β-Si3N4(0001) with 6.0 OH and 6.0 NH per nm², carrying the product of O-H* + MoF6 → O-MoF5* + HF, H2 adsorbed, surface cell area 1.50 nm² / transition-state theory on r2SCAN+rVV10 (remark: not checked against measurements; the slab has a lower form) / log10(ν$_{des}$ / s⁻¹) for desorption of the intact molecule at 250 °C 12.6 / log10 k$_{des}$ (k$_{des}$ in s⁻¹) for desorption of the intact molecule at 250 °C 12.9 / log10 k$_{des}$ (k$_{des}$ in s⁻¹) for desorption of the intact molecule at 350 °C 12.9 / log10 k$_{des}$ (k$_{des}$ in s⁻¹) for desorption of the intact molecule at 450 °C 12.8
a-SiO$_2$ with a surface OH coverage of 4.1 per nm², H2 adsorbed on a full inhibitor layer of hexamethyldisilazane (bound by SiMe3(NHSiMe3) + H* → SiC3H9* + SiC3H11N; 2.8 per nm²), surface cell area 1.45 nm² / transition-state theory on r2SCAN+rVV10 (remark: this method missed its lab check on layers' densities and losses; one patch of a glass that a learned potential made; the slab has a lower form) / log10(ν$_{des}$ / s⁻¹) for desorption of the intact molecule at 250 °C 11.2 / log10 k$_{des}$ (k$_{des}$ in s⁻¹) for desorption of the intact molecule at 150 °C 12.0 / log10 k$_{des}$ (k$_{des}$ in s⁻¹) for desorption of the intact molecule at 250 °C 11.9 / log10 k$_{des}$ (k$_{des}$ in s⁻¹) for desorption of the intact molecule at 350 °C 11.8 / log10 k$_{des}$ (k$_{des}$ in s⁻¹) for desorption of the intact molecule at 450 °C 11.7